HISS gives P on Si's site near the interface of HfO2/SiO2 on Si(001) (2.1 Å deep in Si, interface 1, top SiO2/Si(001) interface) (remark: one site in one model; shallow levels aren't counted; includes a wider rearrangement of the stack) a stable charge state at the Si VBM of 1 e and a stable charge state with the Fermi level at the conduction band minimum of Si of 0.00 e.

r2SCAN with HSE06 band edges gives the Na interstitial (Na_i) in cubic ordered ZnSe0.25S0.75 (No. 215) (chemically ordered alloy) (remark: a lower state may be missing) a most positive thermodynamically stable charge state of 1 e and a lowest value of q among the stable charge states of 0.00 e.

ωB97M-V//ωB97X-D3(BJ) predicts that the gas-phase dissociation WCl5(OtBu) → WCl4(OtBu) + Cl (remark: not checked against measurements; far from the other functionals) has a BDE at 0 K of 2.05 eV.

HSE06 hybrid DFT predicts that N on O's site next to N on O's site in α-quartz GeO2 (P3121) (charge -1, spin 1/2, about C1 symmetry, nucleus: O with 2 Ge at 1.73 to 1.77 Å, 2.91 Å from the atom with the most spin) (remark: this charge is never the stable one) has a net p-electron spin within the atom's projector augmented-wave sphere of 0.012 electrons.